CH3CH2CHC/Al3Ti(110) (Al-terminated) by r²SCAN+rVV10//rev-vdW-DF2 (remark: the same calculation in rev-vdW-DF2 missed its lab check) → formation energy ΔEf with respect to gaseous CH4 and H2 3.91 eV
one hydrogen atom at an oxygen vacancy site in amorphous InGaZnO4 with a low density of 4.75 g/cm³, averaged over sites, Fermi level at EC, chemical potentials from ½O2 and ½H2 by HISS (remark: a learned potential made the glass; not checked against measurements; some of its traps are shallow in r2SCAN, and may ionise in a larger cell) → formation energy in charge state -1 4.12 eV
N_O defect in a-In-Ga-O (In/Ga = 2/1), Fermi level at the conduction band edge, reference states ½N2 and ½O2, oxygen site with original nearest neighbors Ga (1.90 Å) and In (2.14, 2.20, 2.43 Å) by HISS (remark: a learned potential made the glass; not checked against measurements, and a related check on crystals missed; one site in one model) → formation energy in charge state +1 6.15 eV, formation energy in charge state -1 4.04 eV
CH3CH2CH2CH adsorbed on Ru/Si-terminated CsCl-type RuSi(110) by optB88-vdW//rev-vdW-DF2 (remark: the same calculation in rev-vdW-DF2 missed its lab check) → formation energy ΔEf with respect to gaseous CH4 and H2 2.95 eV
atomic P adsorbed on Al/Co-terminated CoAl(110) by optB88-vdW//rev-vdW-DF2 (remark: the same calculation in rev-vdW-DF2 missed its lab check) → formation energy ΔEf with respect to gaseous PH3 and H2 -1.51 eV
MoO(OH)F2/Mo(110) by rev-vdW-DF2 (remark: this method missed its lab check) → reaction energy to form it from solid molybdenum and gaseous HF, H2O and H2 -4.18 eV
CCHCH2CHCCHCH2CO/Ir(111) by RPBE//rev-vdW-DF2 (remark: the same calculation in rev-vdW-DF2 missed its lab check) → ΔEf (vs. CH4(g), H2O(g), H2(g)) 9.97 eV
adsorbed SiBr2I on Si–Ti-terminated C54-TiSi2(131) (lattice constants ordered a < b < c) by r²SCAN+rVV10//rev-vdW-DF2 (remark: the same calculation in rev-vdW-DF2 missed its lab check; some starts fell apart, so it may be short-lived) → formation energy ΔEf with respect to gaseous HBr, SiH4, HI and H2 -4.85 eV